DFT results

crystal & symmetry & method & result \\
\hline
Cu3Te4W & #215 & r2SCAN+rVV10 & net spin moment 0.11 Bohr magnetons per atom \\
Ni4RuZr & #216 & DFT-r2SCAN & net spin moment 0.45 Bohr magnetons per atom \\
Np3S8Tl3Zr & #166 & r2SCAN+rVV10 & formation energy -1.55 eV atom⁻¹ \\
CuInS4Sc2 & #63 & DFT-r2SCAN & E_hull 77 meV per atom; cohesive energy 4.74 eV atom⁻¹; mass density 4.08 g/cc \\
double perovskite La2LiO6Os & - & DFT-r2SCAN & hole mass 19° off the ab-plane normal 2.3 m₀; b-axis hole effective mass 3.9 m₀; m_h* (19° from a) 5.0 m₀ \\
CuS2Sc6Se3 & #12 & DFT-r2SCAN & interband contribution to ε_2 at 3 eV 5.1; interband contribution to ε_2 at 5 eV 8.1 \\
LaAuSi & P-6m2 & DFT-r2SCAN & interband contribution to ε_2 at 3 eV 8.9; interband contribution to ε_2 at 5 eV 9.7 \\
LaPd2Bi & Pmmn & DFT-HSE06 & calculated VBM–CBM gap 0.00 eV \\
F6GaRbSr & #149 & DFT-r2SCAN & Rb 4p electron count per atom (filled states) 6.0; occupied Rb 4p band center relative to the valence band maximum -6.39 eV; Ga 4s electron count per atom (filled states) 0.4; occupied Ga 4s band center relative to the valence band maximum -4.15 eV; Ga 4p electron count per atom (filled states) 0.5; occupied Ga 4p band center relative to the valence band maximum -2.33 eV \\
Cu3NiTi2 & #70 & DFT-r2SCAN & interband contribution to ε_2 at 0.5 eV 81; interband contribution to ε_2 at 0.75 eV 70; interband contribution to ε_2 at 1 eV 47; interband contribution to ε_2 at 1.25 eV 33; interband contribution to ε_2 at 1.5 eV 26; interband contribution to ε_2 at 2 eV 21 \\
LaPPd & #187 & DFT-r2SCAN & ρλ product along the least favorable axis 47.4 ×10⁻¹⁶ Ω m² \\
NpPbS4Tl2 & #10 & r2SCAN+rVV10 & conduction-band effective mass along c 4.3 m₀; electron mass parallel to the b-axis 4.4 m₀ \\
Ga2MgPd3 & #123 & DFT-r2SCAN & cell volume per atom 15.0 Å³/atom \\
Th4Cm3O14 & #12 & DFT-HSE06 & calculated E_g (direct) 1.43 eV; calculated band-gap energy (incl. SOC) 1.41 eV \\
Ti2NiPdCu2Al2 & P-4m2 & DFT-r2SCAN & magnitude of the Ni quadrupole coupling constant 0.932 MHz; highest Ni NQR frequency 0.466 MHz; principal EFG component V_zz at the Pd site -0.32 ×10²¹ V/m²; EFG asymmetry parameter η at the Pd site 0.00; magnitude of the Pd quadrupole coupling constant 5.10 MHz; highest Pd NQR frequency 1.53 MHz \\
Br5HfIRb2 & #107 & r2SCAN+rVV10 & formation energy -1.78 eV atom⁻¹ \\